initially clean amorphous Al$_2$O$_3$ with 7.2 O atoms per nm² each replaced by 2 Cl, reaction O(surface) + Cl2(g) → 2 Cl(surface) + 1/2 O2(g), surface area of 1.11 nm² per cell | rev-vdW-DF2//r2SCAN+rVV10 (remark: not checked against measurements; a rebuilt layer, which a real surface needn't reach; one patch of a glass that a learned potential made) | mean ΔE$_{rxn}$ from zero up to this coverage 0.11 eV
4H-SiC(0001), with one H on each top Si atom, after adsorbing 8.1 H per nm², reaction 1/2 H2(g) → H(surface), 0.98 nm² cell | rev-vdW-DF2//r2SCAN+rVV10 (remark: r2SCAN+rVV10 missed its lab check on metals; a rebuilt layer, which a real surface needn't reach; on the hexagonally stacked one of this polytype's two terraces) | mean ΔE$_{rxn}$ from zero up to this coverage 0.16 eV | average ΔE of reaction over the coverage range from 6.1 per nm² to the present coverage 0.00 eV
initially clean rutile TiO$_2$(110) with 0.9 O atoms per nm² each replaced by 2 Cl atoms, reaction O(surface) + Cl2(g) → 2 Cl(surface) + 1/2 O2(g), surface area of 1.15 nm² per cell | r2SCAN+rVV10 (remark: not checked against measurements; a rebuilt layer, which a real surface needn't reach; sensitive to the slab's thickness) | mean ΔE$_{rxn}$ from zero up to this coverage -0.79 eV
originally adsorbate-free Ge(100) with buckled dimer rows in p(2×2) order, with 4.7 F nm⁻² added by adsorption, reaction 1/2 F2(g) → F(surface), surface area of 1.28 nm² per cell | RPBE//r2SCAN+rVV10 (remark: r2SCAN+rVV10 missed its lab check on metals) | mean ΔE$_{rxn}$ from zero up to this coverage -3.32 eV | average ΔE of reaction over the coverage range from 3.1 per nm² to the present coverage -3.28 eV
originally adsorbate-free β-Si$_3$N$_4$(10-10) following uptake of 3.0 Cl atoms nm⁻², reaction Cl(g) → Cl(surface), surface area of 1.32 nm² per cell | HSE06//r2SCAN+rVV10 (remark: not checked against measurements; a rebuilt layer, which a real surface needn't reach) | mean ΔE$_{rxn}$ from zero up to this coverage -4.37 eV
initially clean wurtzite ZnO(10-10) surface after adsorption of 4.5 HBr molecules per nm², reaction HBr(g) → HBr(surface, split or whole), surface area of 1.34 nm² per cell | HSE06//r2SCAN+rVV10 (remark: not checked against measurements) | mean ΔE$_{rxn}$ from zero up to this coverage -2.22 eV | average ΔE of reaction over the coverage range from 3.0 per nm² to the present coverage -2.03 eV
Ni(111) slab, initially bare, with S surface coverage of 4.8 atoms per square nanometre, reaction 1/2 S2(g) → S(surface), surface area of 0.62 nm² per cell | r2SCAN+rVV10 (remark: this method missed its lab check) | mean ΔE$_{rxn}$ from zero up to this coverage -2.90 eV | average ΔE of reaction over the coverage range from 1.6 per nm² to the present coverage -2.93 eV
hydroxylated bixbyite In$_2$O$_3$(111) [3.4 bridging OH nm⁻², 1.1 OH nm⁻² → Br], reaction OH(surface) + 1/2 Br2(g) → Br(surface) + 1/2 O2(g) + 1/2 H2(g), surface area of 1.78 nm² per cell | r2SCAN+rVV10 (remark: not checked against measurements) | mean ΔE$_{rxn}$ from zero up to this coverage 0.69 eV
Si0.5Ge0.5(100)-(2×1), with one Cl on each dimer atom, after replacing 3.3 Cl per nm² by F, reaction Cl(surface) + HF(g) → F(surface) + HCl(g), 1.23 nm² cell | r2SCAN+rVV10 (remark: this method missed its lab check on metals; one random arrangement of the alloy) | mean ΔE$_{rxn}$ from zero up to this coverage -0.17 eV | average ΔE of reaction over the coverage range from 1.6 per nm² to the present coverage -0.17 eV
HBr/a-InGaZnO$_4$ (coverage 6.0 nm⁻², clean starting surface), reaction HBr(g) → HBr(surface, split or whole), surface area of 1.16 nm² per cell | r2SCAN+rVV10 (remark: not checked against measurements; a rebuilt layer, which a real surface needn't reach; one patch of a glass that a learned potential made) | mean ΔE$_{rxn}$ from zero up to this coverage -2.09 eV | average ΔE of reaction over the coverage range from 3.4 per nm² to the present coverage -1.40 eV
monolayer MoS2, after adsorbing 11.5 Cl per nm², reaction Cl(g) → Cl(surface), 1.40 nm² cell | r2SCAN+rVV10 (remark: not checked against measurements; a rebuilt layer, which a real surface needn't reach) | mean ΔE$_{rxn}$ from zero up to this coverage -1.35 eV
H/InP(110) with 10.9 H atoms nm⁻² adsorbed on the originally clean surface, reaction H(g) → H(surface), surface area of 1.47 nm² per cell | rev-vdW-DF2//r2SCAN+rVV10 (remark: r2SCAN+rVV10 missed its lab check on metals; a rebuilt layer, which a real surface needn't reach) | mean ΔE$_{rxn}$ from zero up to this coverage -2.46 eV
Al(110) slab, initially bare, with Br surface coverage of 1.1 atoms per square nanometre, reaction 1/2 Br2(g) → Br(surface), surface area of 0.90 nm² per cell | RPBE//r2SCAN+rVV10 (remark: r2SCAN+rVV10 missed its lab check) | mean ΔE$_{rxn}$ from zero up to this coverage -1.80 eV
hydroxylated monoclinic HfO2(-111), with 2.3 terminal OH and 2.3 bridging OH per nm², after replacing 3.1 OH per nm² by F, reaction OH(surface) + 1/2 F2(g) → F(surface) + 1/2 O2(g) + 1/2 H2(g), 1.31 nm² cell | r2SCAN+rVV10 (remark: not checked against measurements) | mean ΔE$_{rxn}$ from zero up to this coverage -0.80 eV
initially clean (10-10) surface of AlN after 4.3 N per nm² have each been replaced by 3 F, reaction N(surface) + 3/2 F2(g) → 3 F(surface) + 1/2 N2(g), surface area of 0.93 nm² per cell | RPBE//r2SCAN+rVV10 (remark: not checked against measurements; a rebuilt layer, which a real surface needn't reach) | mean ΔE$_{rxn}$ from zero up to this coverage -12.13 eV
Mo(110) slab, initially bare, with H surface coverage of 7.2 atoms per square nanometre, reaction 1/2 H2(g) → H(surface), surface area of 0.84 nm² per cell | RPBE//r2SCAN+rVV10 (remark: r2SCAN+rVV10 missed its lab check) | mean ΔE$_{rxn}$ from zero up to this coverage -0.61 eV | average ΔE of reaction over the coverage range from 4.8 per nm² to the present coverage -0.64 eV